## tetragonal MnFe<sub>2</sub>Ni<sub>3</sub> (No. 123)
HSE06 results
remark: doubtful: it includes the strain energy of another functional's geometry
formation energy: -0.04 eV/atom

## rhombohedral AgSCO<sub>3</sub>F<sub>3</sub> (No. 148)
r²SCAN+D4 results
remark: doubtful: it includes the strain energy of another functional's geometry
formation energy: -1.36 eV/atom

## CrMn2Ni (Fm-3m)
rMS-RPBEl results
remark: doubtful: it includes the strain energy of another functional's geometry
formation energy: -0.02 eV/atom

## monoclinic ZrICl (No. 12)
r²SCAN+rVV10 results
formation energy: -1.66 eV/atom